First-principles data

Crystal  Symmetry  System  Method  Remark  Result
amorphous Si2N2O with 1.7 NH2, 3.4 OH and 3.4 NH per nm²  -  Hf atom (bonded to 4 N, and to O of the surface) of intact adsorbed Hf(NMe2)4, coverage 0.85 per nm²  PBEsol ΔSCF on r2SCAN+rVV10 geometries  its lab check passed, but had no case like this; one small patch, and a learned potential made the glass; the surface is metastable, as it has a lower form; its calibration, in a metal, may not carry over; less sure for a transition metal in a compound  E_B(Hf 4f7/2) (adsorbate-free surface E_vac = 0, calibrated to one experimental line) 19.96 eV
Br-substituted 2H-WSe2 (P63/mmc, 6.25% of the Se sublattice, 2.0×10²¹ dopants/cm³)  -  bulk layered compound, periodic impurities in the neutral charge state, lattice vectors from r2SCAN+rVV10 before doping, SOC off  LAK on r2SCAN+rVV10 geometries  not checked against measurements  height of the Fermi level above the conduction band bottom for rigid-band doping of the pure crystal to the same free-electron density 0.296 eV; electronic density of states at E_F from the undoped band structure, rigidly filled with the same number of conduction electrons 1.5e+22 per eV per cm³
amorphous In-Zn oxide (In:Zn = 1:2)  -  O atom (bonded to 1 In and 3 Zn; 2.84 Å from the defect) at interstitial H (charge -1; as a hydroxyl; nearest metals Zn at 2.3 Å, In at 2.4 Å, Zn at 2.5 Å, Zn at 2.6 Å and In at 3.1 Å)  r²SCAN  not checked against measurements; a learned potential made the glass; it may ionize in a larger cell; metals trap two of the electrons, and in HSE06 such forms are almost never as stable as charge +1; includes a lasting rearrangement of the glass; without the cell's charged background, about 0.2 eV higher per unit of positive charge; with the core hole its sign may differ  initial-state O 1s core-level shift (CLS) from the mean O binding energy in the defect-free film 0.10 eV; defect-induced initial-state shift in the O 1s binding energy of the same atom 0.00 eV
3C-SiC  F-43m  C on Si's site next to N on C's site, 3C polytype, charge 0, spin 1/2, about C3v symmetry, nucleus: C with 4 Si at 1.88 to 1.89 Å, 4.39 Å from the atom with the most spin, mean of 3 alike  HSE06  -  ¹³C isotropic hyperfine parameter a_iso 26.6 MHz; axial component b of the carbon-13 hyperfine tensor (A∥ = a + 2b) 0.95 MHz; atomic spin population (Voronoi partitioning) 0.013 electrons; PAW-sphere s spin population of the atom 0.004 electrons; PAW-sphere p spin population of the atom 0.005 electrons
arsenic triselenide  #12  interstitial cobalt atom  r2SCAN+rVV10 with HSE06 band edges  a lower state may be missing; a charge may not be stable; this method missed its lab check on levels  ZPL energy for hole capture by the 0 charge state 0.81 eV; Franck–Condon relaxation energy on hole trapping by the 0 charge state 0.42 eV
protolytic elimination of CH4 from Ta(CH3)3Cl2 + CH3CH2OH to form Ta(CH3CH2O)(CH3)2Cl2 in the gas phase  -  -  PW6B95-D3(BJ)//ωB97X-D3(BJ)  the same calculation in ωB97M-V missed its lab check on activation energies  enthalpy of activation at 298 K (singlet pathway, from separated reactants) 26.7 kJ/mol
the reaction Rh(acac)* + O* → Rh(CH3C(O)CHC(CH2)O)* + OH* on Rh(100)  -  acac: acetylacetonate  rev-vdW-DF2  -  d_TS(C-H), breaking bond 1.40 Å; d(H–O) at the transition state for the incipient bond 1.40 Å; ν‡ (magnitude of the imaginary frequency, fixed slab) 1404 1/cm; Bader charge on the adsorbate in the transition state (net) -0.89 e; ZPE correction to the forward barrier -0.11 eV
bilayer of HfSSe (S-Hf-Se from the bottom) on HfS2 in AbC AcB stacking  -  stacking listed bottom to top, anions in uppercase, layers strained to a common in-plane lattice constant  rev-vdW-DF2 with spin-orbit coupling  not checked against measurements  valence band maximum at the Γ point with respect to the top-surface vacuum level -5.687 eV; VBM weight on layer 1 from the bottom 0.00 %; VBM weight on layer 2 from the bottom 100 %; E_CBM at M w.r.t. the vacuum above the top surface -5.279 eV; proportion of the conduction-band-edge state localised in layer 1 from the bottom 78 %; proportion of the conduction-band-edge state localised in layer 2 from the bottom 22 %
reaction Hf(Cp)* → Hf(cyclo[CCHCHCHCH])* + H* on Hf/N-terminated HfN(100)  -  -  harmonic transition-state theory on RPBE//rev-vdW-DF2  -  lg(k_fwd/s⁻¹) at 200 °C -2.7; lg(k_fwd/s⁻¹) at 300 °C -0.1; lg(k_fwd/s⁻¹) at 400 °C 1.8; log10 k_b (s⁻¹ per site, unit coverages) at 300 °C 0.5
isolated slab with 6 metal-atom layers built from bulk antipolar Pbca Hf0.5Zr0.5O2 in the (010) orientation  -  Miller indices referred to a 10.0 × 5.2 × 5.1 Å cell, alternating Hf and Zr planes, 2 HF adsorbed per 51 Å² cell on each surface  r2SCAN+rVV10  not checked against measurements; sensitive to the arrangement of H  average bond length d_avg of F coordinated to 2 metal atoms at the surface with lower E_vac 2.13 Å; Bader charge averaged over F sites bound to 2 cations on the face of lower vacuum level -0.76 e; average bond length d_avg of O coordinated to 2 metal atoms at the surface with lower E_vac 1.98 Å; Bader charge averaged over O sites bound to 2 cations on the face of lower vacuum level -1.26 e; average bond length d_avg of O coordinated to 3 metal atoms at the surface with lower E_vac 2.11 Å; Bader charge averaged over O sites bound to 3 cations on the face of lower vacuum level -1.33 e
the reaction CH3CH(CH3)OH* → CH3CH(CH2)OH* + H* on Ru(0001) precovered with 1.3 dmbd per nm²  -  1.59 nm² cell, dmbd: 2,3-dimethylbutadiene  optB88-vdW//rev-vdW-DF2  the same calculation in rev-vdW-DF2 missed its lab check on clean surfaces' barriers; the clean surface's cell may differ in width  change in transition-state energy from the clean surface, with both energies relative to the gas 0.22 eV
the aqueous cleavage of the Si-O bond of Si(OH)3-OGe(OH)3 (a cluster model of SiGe's oxide) by two HF  -  3 further explicit waters, etchant at 1 mol/L, its parts already together, associative path  PBE0-D3(BJ)/SMD//B3LYP-D4  this method missed its lab check  relative Gibbs energy of the pre-reactive complex (25 °C, separated reactants as zero) 17.4 kJ/mol; Gibbs energy of activation Δ‡G for TS1 measured from the isolated reactants (formation of the Si-F bond, 25 °C) 51.9 kJ/mol; Gibbs free energy of the intermediate (adduct) relative to the separated reactants at 25 °C 32.2 kJ/mol; G(TS2) − G(separated reactants) for Si–O bond breaking with H transfer at 25 °C 41.4 kJ/mol; ΔG(separated reactants → product complex) at 25 °C -6.6 kJ/mol